Computed values

We ran r2SCAN+SOC on the RuCeSi3 (1 0 0) surface (I4mm, #107) (10.4 Å thick film) and found that its density of states within about 0.2 eV of the Fermi level is 1.119 states/eV per atom.

When the Al2Cu2Ca (1 0 0) surface (I4/mmm, #139) (6.2 Å thick film) is calculated with hybrid DFT (HSE06) (remark: doubtful), the density of states within about 0.2 eV of the Fermi level is 0.412 states/eV per atom.

When LaAu2In2 (I4/mmm) is calculated with vdW-DF2, the density of states within about 0.2 eV of the Fermi level is 0.551 states/eV per atom.

When NiLaAs2 (P4/nmm, #129) is calculated with WC, the density of states within about 0.2 eV of the Fermi level is 0.731 states/eV per atom.

When the (001) surface of Ta5Mo2 (C2/m) (7.2 Å film) is calculated with hybrid DFT (HSE06), the density of states within about 0.2 eV of the Fermi level is 0.791 states/eV per atom.

We ran WC on a (100) slab of Cu8Pd (~12 Å thick ({110} of the parent cubic lattice), outermost Cu replaced by Ag) (remark: doubtful) and found that its density of states within about 0.2 eV of the Fermi level is 0.306 states/eV per atom.

When a (010) slab of Pd2Nb (thickness ≈ 10 Å) is calculated with mBEEF, the density of states within about 0.2 eV of the Fermi level is 0.824 states/eV per atom.

We ran HSEsol on ordered ZrSb0.5As0.25P0.25 (P-3m1, #164) and found that its density of states within about 0.2 eV of the Fermi level is 0.194 states/eV per atom.